First-principles data

Crystal	Case	Functional	Mean Si-O bond length to the surface [Å]	Mean fragment charge (Bader) for the largest adsorbed piece of a molecule [e]	Change in the surface-normal dipole moment per cell compared with the uninhibited surface, positive if its positive end is on the vacuum side [e Å]
hydroxylated monoclinic HfO2(-111), with 2.3 terminal OH and 2.3 bridging OH per nm²	inhibitor layer of (dimethylamino)trimethylsilane (bound by SiMe3(NMe2) + H* → SiC3H9* + C2H7N), 1.31 nm² cell, 0.8 molecules per nm²	r2SCAN+rVV10	1.64	0.84	0.12